Simulation summary

crystal; space group; system; method; remark; result; lab value
K_i in a-SiOCN:H (11% H); -; q = +1 e, averaged over the simulation cells; DD-PBE0 on r²SCAN geometries; "not checked against measurements; the glass is a bond-switching model"; migration barrier over 10 Å from the lowest-energy site 1.06 eV; -
freestanding (111)-oriented ZrO2 thin film 3 cation layers thick, cut from the ferroelectric orthorhombic Pca2_1 phase; -; 1 O²⁻ relocated to the positive face from the negative face for every 92 Å², 1 by 2 surface cell, polar direction parallel to c; r²SCAN+rVV10; "the same calculation in HSE06 missed its lab check; the k-mesh can miss a band edge"; "ionization energy (IE) from the bulk VBM at the face with positive polarization charge 7.23 eV; ionisation energy from the bulk band edge (polarisation's negative face) 7.11 eV"; -
a-InGaZnO4 (low density, 5.24 g/cc); -; "O atom (bonded to 3 In and 1 Zn; 2.85 Å from the defect) at an O vacancy (charge 0; the missing O was bonded to 2 In and 2 Zn; nearest metals In at 2.1 Å, In at 2.1 Å, Zn at 2.5 Å, Zn at 2.6 Å and Ga at 3.7 Å)"; r2SCAN; "not checked against measurements; a learned potential made the glass; includes a lasting rearrangement of the glass; with the core hole its sign may differ"; "initial-state chemical shift of the O 1s binding energy from its mean in the defect-free film 0.76 eV; initial-state oxygen 1s core-electron binding energy minus that of the same atom without the defect 0.24 eV"; -
gaseous CF3CH2OCF2CHF2; -; name: 1,1,2,2-tetrafluoroethyl 2,2,2-trifluoroethyl ether; ωB97M-V//ωB97X-D3(BJ); not checked against measurements; "AEA to a weakly bound anionic complex of fragments 0.81 eV; anion VDE (anion is a weakly bound complex of fragments) 5.38 eV"; -
hexagonal close-packed strontium; -; -; PBEsol; -; "a-axis length 4.191 Å; c-axis length 6.882 Å"; a = 4.32, c = 7.06 Å (β, hcp)
ordinary Hf–O bond in the vicinity of the interface of amorphous HfO2 on amorphous SiO2; -; 2.1 Å into the amorphous HfO2 from interface 1, total charge 0, reaction: among the atoms of Hf-O + NH3, a step that breaks Hf-O, Hf-O, Hf-O, Hf-O, Hf-O, Hf-O, Hf-O and N-H and forms Hf-O, Hf-N, Hf-O and O-H; HISS; "one path at one site in one model; a more direct path may be much lower; an end point may not be fully relaxed; more than one step, with one saddle converged; not checked against measurements"; TS energy referenced to the separated reactants, neutral site and gas-phase NH3 2.44 eV; -
monoclinic arsenic(III) telluride; -; Zn at an interstitial site, dopant-favourable growth limit, μ_Zn − μ_Zn(elemental) = -1.06 eV; r²SCAN+rVV10 with HSE06 band edges; "a lower state may be missing; not checked against measurements"; "formation energy at the VBM for charge state +2 0.36 eV; formation energy at the VBM for charge state +1 0.92 eV; formation energy at the VBM for charge state 0 1.13 eV; E_form (EF at midgap) 1.12 eV"; -
gas-phase reaction GaH3 + NH3 → GaH2(NH2) + H2; -; -; r²SCAN-D4//PBE0-D3(BJ); "not checked against measurements; the barrier from the reactants' complex may be much higher"; one-step enthalpic barrier at 298 K, measured from the isolated reactants 43.5 kJ/mol; -
(0001)-oriented β-Si3N4 with surface concentrations of 6.0 × 10¹⁴ NH2/cm² and 6.0 × 10¹⁴ NH/cm²; -; "O atom (in C5H13O2Si; bonded to C and Si; one of 2 alike) of the adsorbed product of the step N-H* + Si(nPr)(OMe)3 → N-Si(nPr)(OMe)2* + MeOH, adsorbed at an areal density of 0.67/nm²"; r²SCAN ΔSCF on r²SCAN+rVV10 geometries; "its lab check passed, but had no case like this; the product may have lower forms"; O 1s XPS peak position on a binding-energy scale zeroed at the adsorbate-free surface's vacuum level and calibrated with one measured line 536.37 eV; -
o-hafnium dioxide; No. 29; Si atom occupying a Hf lattice site, defect charge -1, electron spin 1/2, point symmetry ~C1; r²SCAN on HSE06 geometries; the electron may be partly the host's own; "total spin-up minus spin-down population of the Hf atoms 0.06 electrons; total spin-up minus spin-down population of the O atoms 0.34 electrons; total spin-up minus spin-down population of the Si atoms 0.60 electrons"; -
the gas-phase dissociative ionization e⁻ + FeI(CO)4 → Fe(CO)4⁺ + I + 2 e⁻; -; -; PBE0-D3(BJ)//ωB97X-D3(BJ); "not checked against measurements; a ground state's spin is unsure"; 0 K thermochemical threshold energy 9.50 eV; -
[ZrF2(H2O)6]²⁺ in aqueous solution; -; dodecahedral, S = 0; ωB97M-V/SMD//B3LYP-D4 with 12 explicit outer waters; -; intrinsic atomic orbital charge summed over the explicit outer waters 0.69 e; -